formula, case, method, remark, "defect-induced Al 2p BE shift in the initial-state approximation (one atom, 2.6 Å from the defect center) [eV]", "defect-induced Al 2p BE shift in the initial-state approximation (one atom, 2.7 Å from the defect center) [eV]", "initial-state ΔBE(O 1s) due to the defect (single atom, lower ΔBE of 2 site types 2.8 Å from defect center) [eV]", defect-induced initial-state O 1s binding-energy shift for one atom 2.8 Å from the defect center (higher-valued of 2 site types at that distance) [eV], defect-induced initial-state O 1s binding-energy shift averaged over 2 atoms 2.9 Å from the defect center [eV], "defect-induced O 1s BE shift in the initial-state approximation (one atom, 3.0 Å from the defect center) [eV]"
amorphous Al2O3 on amorphous In3GaZn2O8, "O vacancy (charge +2; 3.3 Å into the amorphous Al2O3 from the interface; nearest its centre are Al at 2.1 Å, Al at 2.2 Å and O at 2.4 Å) in a stack", PBEsol on HSE06 geometries, atoms' shifts narrowly missed their lab check; one small model of the interface; includes a wider rearrangement of the stack, 0.56, 0.70, 0.07, 0.81, 0.50, 0.30